DFT results

According to r2SCAN on HSE06 geometries, the Va_{O}–Zr_{Y} pair in cubic yttrium oxide (space group Ia-3) (charge 0, spin 1/2, on the Y site with 6 O at a mean 2.28 Å, about C1 symmetry, nucleus: Y with 5 O at 2.23 to 2.32 Å, 4.3 Å from the atom with the most spin) (remark: the isotropic part lacks core polarization) has an isotropic ⁸⁹Y hyperfine coupling a of -38.2 MHz and an axial ⁸⁹Y hyperfine coupling b (A∥ = a + 2b) of -4.64 MHz.
According to hybrid DFT (HSE06), Y on Hf's site next to Zr on Hf's site in HfO2 (space group Pca21) (charge 0, spin 1/2, about C1 symmetry, nucleus: Y with 7 O at 2.15 to 2.43 Å, part of the defect, 4.67 Å from the atom with the most spin) (remark: the electron may be partly the host's own; the isotropic part lacks core polarization) has an isotropic ⁸⁹Y hyperfine coupling a of -2.62 MHz and an axial ⁸⁹Y hyperfine coupling b (A∥ = a + 2b) of -1.62 MHz.
At the hybrid DFT (HSE06) level, the Y_{Al}–Si_{Al} pair in α-alumina (charge 0, spin 1/2, about C3 symmetry, nucleus: Y with 6 O at 2.14 to 2.17 Å, part of the defect, 2.78 Å from the atom with the most spin) (remark: this charge is never the stable one; the isotropic part lacks core polarization) shows an isotropic ⁸⁹Y hyperfine coupling a of -2.79 MHz and an axial ⁸⁹Y hyperfine coupling b (A∥ = a + 2b) of -1.33 MHz.